Relaxed structures from a DFT study of an ordered monolayer of the phosphonic acid C6H7O3P (R-PO(OH)2 → RPO3H* + H*, R = phenyl, H* on a surface anion) on bare hexagonal La2O3(0001)

They can include metastable forms, forms that only their symmetry keeps from distorting, and reference structures, such as a clean host or a free molecule. Many lattices were held, and may come from another functional. Learned potentials proposed many of the starting structures, and made any amorphous part.

A slab (12 C, 14 H, 12 La, 24 O and 2 P atoms), relaxed in rev-vdW-DF2 with the first 15 atoms held:
64
Lattice="-5.893 -3.4023 0 0 -6.8046 0 0 0 36" pbc="T T F"
O -1.966 -5.671 1
O -3.93 -2.269 1
O -0.001 -2.269 1
La -3.93 -4.537 1.603
La -0.001 -4.537 1.603
La -1.965 -1.135 1.603
O -3.931 -6.804 3.106
O -0.002 -6.804 3.106
O -1.966 -3.402 3.106
La -1.969 -5.674 4.585
La -3.933 -2.271 4.585
La -0.005 -2.271 4.585
O -3.933 -4.539 5.241
O -0.004 -4.539 5.241
O -1.968 -1.137 5.241
O -3.967 -9.027 7.04
O -1.932 -5.679 7.023
O -0.006 -2.305 7.079
La -2.009 -7.958 7.717
La -3.877 -4.503 7.71
La -0.037 -4.545 7.703
O -0.03 -0.36 9.064
O -2.031 -3.289 9.249
O -3.687 -6.295 9.425
H -5.741 -9.763 9.658
O -5.683 -8.273 10.246
La -0.004 -2.449 10.527
La -2.087 -5.386 10.939
O -1.683 -7.707 11.496
O -4.29 -4.312 11.639
La -3.89 -8.801 11.748
H -1.339 -0.929 12.421
H -4.176 -4.76 12.521
O -1.713 -3.487 12.518
O -5.202 -6.6 12.771
O -0.163 -5.501 12.967
P -0.495 -4.015 13.332
O -2.82 -5.764 13.387
O -3.373 -8.199 14.013
H -0.584 -6.557 14.021
P -2.67 -6.893 14.387
O -1.116 -7.29 14.501
C -0.715 -4.014 15.12
H -2.47 -2.767 15.139
H -4.718 -5.005 15.169
H -4.935 -8.767 15.428
C -1.76 -3.329 15.743
C -5.742 -8.207 15.902
C -3.223 -6.336 16.004
C -4.279 -5.414 16.082
H -1.836 -7.554 17.118
C -1.905 -3.384 17.13
C -2.67 -6.853 17.18
C -5.892 -8.252 17.283
C -4.778 -5.03 17.324
H -5.601 -4.314 17.37
H -2.737 -2.859 17.604
H -5.198 -8.848 17.881
C -1.019 -4.127 17.904
C -3.179 -6.472 18.423
C -4.234 -5.562 18.496
H -1.134 -4.163 18.99
H -2.74 -6.881 19.338
H -4.635 -5.264 19.469

A slab (12 C, 14 H, 12 La, 24 O and 2 P atoms), relaxed in rev-vdW-DF2 with the first 15 atoms held:
64
Lattice="-5.893 -3.4023 0 0 -6.8046 0 0 0 36" pbc="T T F"
O -1.966 -5.671 1
O -3.93 -2.269 1
O -0.001 -2.269 1
La -3.93 -4.537 1.603
La -0.001 -4.537 1.603
La -1.965 -1.135 1.603
O -3.931 -6.804 3.106
O -0.002 -6.804 3.106
O -1.966 -3.402 3.106
La -1.969 -5.674 4.585
La -3.933 -2.271 4.585
La -0.005 -2.271 4.585
O -3.933 -4.539 5.241
O -0.004 -4.539 5.241
O -1.968 -1.137 5.241
O -1.908 -5.677 6.998
O -3.95 -9.053 7.055
O -0.045 -2.304 7.08
La -2.009 -7.906 7.675
La -3.919 -4.593 7.706
La -0.014 -4.519 7.741
O -5.682 -3.281 9.125
O -3.636 -6.805 9.241
O -2.328 -3.75 9.289
H -0.217 -0.637 9.631
H -1.574 -2.596 9.835
O -1.358 -1.64 10.246
La -3.908 -8.925 10.707
La -2.06 -5.649 10.874
O -0.066 -4.553 11.005
O -4.073 -4.352 11.67
La -5.841 -5.943 12.074
O -3.567 -6.987 12.543
H -3.596 -4.209 12.535
O -1.055 -7.287 12.924
O -2.627 -2.4 12.862
P -2.481 -7.759 13.367
O -2.082 -4.886 13.39
H -0.304 -6.419 14.037
O -0.335 -3.236 14.268
P -1.122 -4.526 14.507
O -0.027 -5.677 14.672
H -3.811 -3.656 15.134
C -2.581 -7.575 15.16
H -4.558 -6.72 15.186
H -0.573 -1.526 15.508
C -3.722 -7.065 15.785
C -1.487 -1.151 15.962
C -1.983 -4.345 16.074
C -3.299 -3.862 16.077
C -3.801 -6.994 17.176
H -0.302 -4.946 17.287
C -1.327 -4.571 17.289
C -3.95 -3.62 17.284
H -4.974 -3.245 17.267
C -1.574 -1.084 17.348
H -4.698 -6.577 17.64
C -2.738 -7.424 17.962
H -0.725 -1.41 17.954
C -1.981 -4.322 18.497
C -3.294 -3.852 18.496
H -2.802 -7.378 19.052
H -1.462 -4.508 19.442
H -3.808 -3.656 19.442

A slab (12 C, 14 H, 12 La, 24 O and 2 P atoms), relaxed in rev-vdW-DF2 with the first 15 atoms held:
64
Lattice="-5.893 -3.4023 0 0 -6.8046 0 0 0 36" pbc="T T F"
O -1.966 -5.671 1
O -3.93 -2.269 1
O -0.001 -2.269 1
La -3.93 -4.537 1.603
La -0.001 -4.537 1.603
La -1.965 -1.135 1.603
O -3.931 -6.804 3.106
O -0.002 -6.804 3.106
O -1.966 -3.402 3.106
La -1.969 -5.674 4.585
La -3.933 -2.271 4.585
La -0.005 -2.271 4.585
O -3.933 -4.539 5.241
O -0.004 -4.539 5.241
O -1.968 -1.137 5.241
O -5.872 -5.629 7.034
O -2.031 -5.681 7.056
O -3.885 -2.307 7.069
La -3.95 -4.526 7.693
La -0.048 -4.533 7.722
La -1.921 -1.138 7.727
O -3.973 -7.227 9.08
O -0.148 -6.388 9.331
O -1.651 -3.285 9.413
H -4.028 -6.363 9.61
O -4.02 -4.896 10.167
La -3.832 -2.441 10.644
La -1.848 -5.588 10.898
O -2.115 -7.799 11.245
La -0.186 -2.161 11.257
O -5.639 -7.896 11.727
O -2.479 -3.749 12.476
H -5.548 -7.909 12.702
O -4.917 -3.528 12.71
O -3.836 -5.777 13.044
P -3.67 -4.268 13.306
H -0.166 -6.601 13.489
O -0.781 -2.171 13.711
H -3.413 -6.945 13.764
O -1.088 -6.473 13.975
O -3.113 -7.811 14.291
P -1.56 -1.122 14.446
H -5.17 -9.22 15.086
C -3.574 -3.889 15.078
H -1.879 -5.178 15.43
C -4.462 -2.982 15.683
H -5.523 -6.18 15.781
C -2.621 -4.523 15.886
C -1.225 -1.383 16.2
C -0.182 -2.251 16.564
H -2.799 -6.904 16.922
C -4.447 -2.774 17.058
C -1.954 -7.535 17.199
C -2.6 -4.302 17.266
H -5.167 -8.885 17.502
C -5.751 -5.832 17.907
H -1.845 -4.801 17.877
C -3.527 -3.449 17.859
H -4.935 -6.505 18.183
C -1.61 -7.695 18.543
H -3.516 -3.291 18.94
C -0.561 -1.739 18.898
H -2.179 -7.17 19.316
H -0.294 -1.869 19.951

A slab (12 C, 14 H, 12 La, 24 O and 2 P atoms), relaxed in rev-vdW-DF2 with the first 15 atoms held:
64
Lattice="-5.893 -3.4023 0 0 -6.8046 0 0 0 36" pbc="T T F"
O -1.966 -5.671 1
O -3.93 -2.269 1
O -0.001 -2.269 1
La -3.93 -4.537 1.603
La -0.001 -4.537 1.603
La -1.965 -1.135 1.603
O -3.931 -6.804 3.106
O -0.002 -6.804 3.106
O -1.966 -3.402 3.106
La -1.969 -5.674 4.585
La -3.933 -2.271 4.585
La -0.005 -2.271 4.585
O -3.933 -4.539 5.241
O -0.004 -4.539 5.241
O -1.968 -1.137 5.241
O -3.953 -9.037 7.005
O -1.939 -5.656 7.016
O -0.017 -2.325 7.168
La -2.033 -7.914 7.743
La -0.003 -4.594 7.678
La -3.862 -4.496 7.742
O -5.874 -3.711 8.983
O -3.64 -6.347 9.462
O -2.314 -3.034 9.452
H -5.879 -9.728 9.624
O -0.003 -4.82 10.159
La -0.031 -2.404 10.418
La -2.157 -5.32 11.211
La -3.796 -8.712 11.373
O -1.581 -7.601 11.402
O -4.318 -4.188 11.631
H -1.232 -0.925 12.327
O -1.407 -3.376 12.448
O -4.845 -6.597 12.462
H -4.487 -4.519 12.542
O -5.884 -8.775 13.011
P -0.138 -3.847 13.225
O -3.134 -8.432 13.685
H -0.379 -6.602 13.787
O -2.623 -5.896 13.801
O -0.778 -0.711 14.05
P -2.359 -7.301 14.334
H -4.4 -5.406 14.819
C -0.173 -3.376 14.958
H -1.911 -4.581 15.386
C -5.143 -5.856 15.476
H -4.179 -8.978 15.781
C -1.147 -3.921 15.804
C -2.607 -7.536 16.112
C -3.61 -8.425 16.533
H -1.019 -6.224 16.761
C -5.153 -5.537 16.829
C -1.844 -6.865 17.072
H -4.413 -4.831 17.219
C -1.138 -3.61 17.166
C -0.186 -2.733 17.683
H -1.89 -4.052 17.823
C -3.879 -8.59 17.89
H -4.671 -9.276 18.206
C -2.126 -7.017 18.431
C -3.15 -7.873 18.843
H -0.18 -2.501 18.751
H -1.53 -6.476 19.172
H -3.372 -7.99 19.907

A slab (12 C, 14 H, 16 La, 30 O and 2 P atoms), relaxed in rev-vdW-DF2 with the first 20 atoms held:
74
Lattice="-7.8573 0 0 0 -6.8046 0 0 0 36" pbc="T T F"
O -5.894 -5.671 1
O -1.966 -5.671 1
O -3.93 -2.268 1
O -0.001 -2.268 1
La -3.93 -4.537 1.603
La -0.001 -4.537 1.603
La -5.894 -1.135 1.603
La -1.965 -1.135 1.603
O -5.895 -3.402 3.106
O -1.966 -3.402 3.106
O -3.931 0 3.106
O -0.002 0 3.106
La -5.898 -5.674 4.585
La -1.969 -5.674 4.585
La -3.933 -2.271 4.585
La -0.005 -2.271 4.585
O -3.933 -4.539 5.241
O -0.004 -4.539 5.241
O -5.897 -1.137 5.241
O -1.969 -1.137 5.241
O -7.839 -2.293 7.001
O -3.962 -2.302 7.014
O -5.894 -5.657 7.105
O -1.974 -5.614 7.074
La -3.931 -4.522 7.735
La 0 -4.514 7.738
La -1.969 -1.184 7.658
La -5.901 -1.141 7.708
O -5.993 -3.206 9.032
O -3.654 -0.176 9.117
O -0.295 -0.108 9.114
O -1.94 -3.173 9.293
H -4.477 -6.779 9.66
H -5.659 -3.914 9.664
H -7.312 -0.019 9.678
O -5.926 -0.637 10.392
O -4.318 -4.625 10.477
La -1.971 -5.421 10.698
O -7.678 -4.626 10.786
La -3.964 -2.267 10.897
La -0.048 -2.297 10.889
O -1.994 -0.904 11.489
La -5.878 -5.612 12.008
O -2.325 -3.444 12.368
O -6.03 -3.032 12.392
H -1.977 -0.647 12.446
O -4.637 -1.031 13.024
O -7.169 -0.914 13.07
O -1.714 -5.673 13.236
P -5.933 -1.796 13.361
O -4.115 -4.849 13.541
P -2.633 -4.473 13.531
H -1.644 -1.778 14.225
H -7.063 -4.182 14.641
C -5.899 -2.393 15.049
C -2.227 -3.676 15.096
C -1.774 -2.351 15.144
C -6.519 -3.602 15.393
H -4.734 -0.711 15.752
C -5.24 -1.64 16.031
H -2.748 -5.427 16.26
C -2.381 -4.396 16.291
C -1.469 -1.754 16.37
H -1.1 -0.724 16.385
C -6.469 -4.064 16.706
H -6.949 -5.011 16.966
C -5.209 -2.097 17.348
C -2.074 -3.798 17.512
C -1.615 -2.477 17.553
C -5.816 -3.31 17.684
H -4.685 -1.516 18.111
H -2.195 -4.364 18.44
H -1.363 -2.016 18.512
H -5.775 -3.673 18.714

A slab (12 C, 14 H, 16 La, 30 O and 2 P atoms), relaxed in rev-vdW-DF2 with the first 20 atoms held:
74
Lattice="-7.8573 0 0 0 -6.8046 0 0 0 36" pbc="T T F"
O -5.894 -5.671 1
O -1.966 -5.671 1
O -3.93 -2.268 1
O -0.001 -2.268 1
La -3.93 -4.537 1.603
La -0.001 -4.537 1.603
La -5.894 -1.135 1.603
La -1.965 -1.135 1.603
O -5.895 -3.402 3.106
O -1.966 -3.402 3.106
O -3.931 0 3.106
O -0.002 0 3.106
La -5.898 -5.674 4.585
La -1.969 -5.674 4.585
La -3.933 -2.271 4.585
La -0.005 -2.271 4.585
O -3.933 -4.539 5.241
O -0.004 -4.539 5.241
O -5.897 -1.137 5.241
O -1.969 -1.137 5.241
O -4.012 -2.244 7.003
O -5.911 -5.684 7.088
O -1.921 -5.629 7.067
O -7.82 -2.338 7.083
La -7.829 -4.564 7.709
La -3.922 -4.491 7.668
La -1.99 -1.193 7.682
La -5.924 -1.13 7.818
O -3.655 -6.708 9.087
O -5.591 -3.311 9.125
O -2.235 -3.278 9.328
O -0.504 -0.36 9.321
H -6.19 -3.895 9.698
H -4.439 -0.013 9.722
O -7.5 -4.532 10.373
O -5.74 -0.787 10.44
La -1.839 -5.522 10.514
La -0.082 -2.155 10.869
La -3.945 -2.353 11.021
O -4.089 -4.817 11.34
O -2.085 -0.856 11.607
La -6.189 -5.764 11.948
H -3.641 -5.023 12.241
O -1.734 -3.451 12.296
H -2.246 -0.566 12.539
O -5.869 -3.126 12.581
O -7.228 -1.059 13.01
O -4.718 -0.942 13.124
O -2.593 -5.574 13.289
O -0.124 -5.028 13.432
P -5.939 -1.827 13.439
P -1.549 -4.461 13.485
H -1.117 -1.679 14.371
H -6.604 -4.239 15.034
C -1.89 -3.599 15.026
C -6.003 -2.167 15.201
C -1.576 -2.241 15.187
C -6.37 -3.418 15.715
H -5.439 -0.128 15.683
H -2.764 -5.354 15.937
C -2.483 -4.307 16.083
C -5.752 -1.1 16.079
C -1.83 -1.607 16.404
H -1.571 -0.552 16.523
C -6.502 -3.594 17.093
C -2.736 -3.666 17.296
H -6.808 -4.568 17.485
C -2.404 -2.319 17.459
C -5.892 -1.281 17.453
C -6.272 -2.526 17.962
H -3.21 -4.216 18.114
H -5.702 -0.445 18.133
H -2.605 -1.819 18.41
H -6.388 -2.664 19.04

A slab (12 C, 14 H, 20 La, 36 O and 2 P atoms), relaxed in rev-vdW-DF2 with the first 25 atoms held:
84
Lattice="-9.8216 3.4023 0 0 -6.8046 0 0 0 36" pbc="T T F"
O -1.966 -5.671 1
O -7.859 -2.269 1
O -3.93 -2.269 1
O -0.001 -2.269 1
O -5.894 1.134 1
La -3.93 -4.537 1.603
La -0.001 -4.537 1.603
La -5.894 -1.135 1.603
La -1.965 -1.135 1.603
La -7.858 2.267 1.603
O -5.895 -3.402 3.106
O -1.966 -3.402 3.106
O -7.859 0 3.106
O -3.931 0 3.106
O -0.002 0 3.106
La -1.969 -5.674 4.585
La -7.862 -2.271 4.585
La -3.933 -2.271 4.585
La -0.005 -2.271 4.585
La -5.898 1.131 4.585
O -3.933 -4.539 5.241
O -0.004 -4.539 5.241
O -5.897 -1.137 5.241
O -1.968 -1.137 5.241
O -7.861 2.265 5.241
O -7.874 -2.311 6.98
O -2.026 -5.699 7.075
O -3.841 -2.332 7.079
O -9.796 1.193 7.13
O -5.917 1.217 7.061
La -5.906 -1.134 7.634
La -0.03 -4.558 7.703
La -7.854 2.319 7.733
La -3.958 -4.563 7.775
La -1.964 -1.118 7.765
O -4.106 -0.238 8.967
O -7.901 -0.367 9.145
O -9.653 -3.08 9.31
O -5.819 -2.858 9.299
O -1.626 -3.602 9.396
H -7.62 0.436 9.703
H -4.115 0.475 9.681
O -7.56 1.87 10.412
O -4.057 -4.896 10.472
O -2.058 -0.989 10.524
La -7.753 -2.451 10.641
La -3.887 -2.378 10.654
La -0.115 -2.2 10.85
La -1.71 -5.571 10.996
O -9.398 -0.993 11.713
O -5.753 -1 11.796
La -5.836 1.45 11.909
O -2.092 -3.296 12.382
O -9.731 3.109 12.407
H -5.785 -1.494 12.648
H -9.222 -0.809 12.66
O -7.271 -3.376 12.943
O -4.534 -3.401 12.967
O -3.104 -5.475 13.198
O -8.32 1.172 13.244
P -3.126 -3.94 13.352
P -8.573 2.686 13.362
H -1.264 0.266 14.507
H -0.627 -3.121 14.623
C -9.036 -3.623 15.029
C -2.731 -3.451 15.035
C -0.519 -6.59 15.305
C -1.412 -3.134 15.385
H -4.766 -3.66 15.739
H -7.075 -4.028 15.853
C -3.733 -3.438 16.018
C -8.093 -3.69 16.065
C -0.871 -6.223 16.605
C -1.095 -2.819 16.707
H -1.888 -5.882 16.812
H -0.066 -2.566 16.969
C -3.412 -3.121 17.338
C -8.449 -3.321 17.362
C -9.75 -2.883 17.631
C -2.092 -2.815 17.682
H -4.196 -3.103 18.098
H -7.709 -3.369 18.164
H -0.206 -5.989 18.646
H -1.843 -2.558 18.715

A slab (12 C, 14 H, 20 La, 36 O and 2 P atoms), relaxed in rev-vdW-DF2 with the first 25 atoms held:
84
Lattice="-9.8216 3.4023 0 0 -6.8046 0 0 0 36" pbc="T T F"
O -1.966 -5.671 1
O -7.859 -2.269 1
O -3.93 -2.269 1
O -0.001 -2.269 1
O -5.894 1.134 1
La -3.93 -4.537 1.603
La -0.001 -4.537 1.603
La -5.894 -1.135 1.603
La -1.965 -1.135 1.603
La -7.858 2.267 1.603
O -5.895 -3.402 3.106
O -1.966 -3.402 3.106
O -7.859 0 3.106
O -3.931 0 3.106
O -0.002 0 3.106
La -1.969 -5.674 4.585
La -7.862 -2.271 4.585
La -3.933 -2.271 4.585
La -0.005 -2.271 4.585
La -5.898 1.131 4.585
O -3.933 -4.539 5.241
O -0.004 -4.539 5.241
O -5.897 -1.137 5.241
O -1.968 -1.137 5.241
O -7.861 2.265 5.241
O -1.9 -5.645 7.046
O -0.037 -2.299 7.026
O -5.851 1.038 7.03
O -7.887 -2.209 7.105
O -3.982 -2.219 7.086
La -3.921 -4.531 7.715
La -0.005 -4.5 7.732
La -1.991 -1.111 7.673
La -7.807 2.27 7.682
La -5.948 -1.167 7.79
O -0.063 -0.401 9.144
O -5.686 -3.793 9.153
O -7.922 0.571 9.291
O -2.149 -3.165 9.383
O -3.623 0.232 9.442
H -9.721 -2.963 9.693
O -9.714 -1.514 10.337
O -6.075 -1.224 10.33
La -0.013 -2.458 10.613
La -5.943 1.165 10.636
La -3.962 -2.115 10.739
La -2.12 -5.597 11.094
O -1.715 -1.091 11.613
O -4.174 -4.312 11.673
La -7.793 -1.931 11.742
O -7.893 2.44 11.708
O -4.039 -0.191 12.45
H -4.165 -4.195 12.645
H -1.797 -1.235 12.578
H -7.956 1.98 12.576
O -1.787 -3.747 12.781
O -9.115 0.024 12.817
O -6.492 0.134 12.945
O -5.472 -2.173 13.062
O -0.216 -5.688 13.173
P -5.229 -0.666 13.326
P -0.464 -4.189 13.446
C -4.828 -0.364 15.054
H -8.5 0.732 15.141
H -5.959 1.476 15.144
C -0.489 -3.839 15.211
H -3.606 -2.145 15.257
H -2.296 -4.984 15.591
C -5.314 0.786 15.694
C -3.992 -1.249 15.753
C -9.293 0.34 15.782
C -1.504 -4.365 16.025
C -4.983 1.038 17.027
C -3.659 -0.99 17.083
C -9.293 0.596 17.154
C -1.499 -4.107 17.396
H -5.366 -4.87 17.52
H -3.002 -1.68 17.617
H -8.495 1.2 17.594
C -4.162 0.147 17.722
H -2.289 -4.522 18.025
C -0.485 -3.327 17.961
H -3.908 0.339 18.767
H -0.484 -3.13 19.036
